Calculated properties

orthorhombic C9H20N2O4 in Cmc2_1 by r²SCAN+rVV10 -> formation enthalpy -0.30 eV atom⁻¹
tetragonal Pd2AuZn3 in P4/mmm by r²SCAN -> interband imaginary permittivity ε″ at 0.5 eV 118, interband imaginary permittivity ε″ at 0.75 eV 43, interband imaginary permittivity ε″ at 1 eV 21, interband imaginary permittivity ε″ at 1.25 eV 9.7, interband imaginary permittivity ε″ at 1.5 eV 6.5, interband imaginary permittivity ε″ at 2 eV 4.6
MgIrO4 in P21/c by HSE06 -> maximum hole effective mass over all directions 8.8 mₑ, valence-band density-of-states effective mass 3.2 mₑ, NV (300 K) 1.5e+20 per cm³
tetragonal ScCoSi3 in I4mm by r²SCAN -> ρλ product along the least favorable axis 18.9 ×10⁻¹⁶ Ω m²